DFT results

* Ti2BC (Amm2): DFT-HSE06 bulk modulus 259 GPa